Computed values

An In atom (bonded to 4 O; to 5 O without the defect; 3.37 Å from the defect) at an O vacancy holding two H (charge +2; as one H on metal and a hydroxyl; the missing O was bonded to 2 In and 1 Zn; nearest metals In at 2.0 Å, Zn at 2.5 Å, Zn at 2.8 Å, Zn at 3.7 Å and Ga at 4.0 Å) in low-density amorphous structure of InGaZnO4 at 4.75 grams per cubic centimetre was studied in HSE06 on r2SCAN geometries (remark: such values missed their lab check, which had only other elements; a learned potential made the glass; includes a lasting rearrangement of the glass), where its C_Q(¹¹⁵In) equals -318 MHz.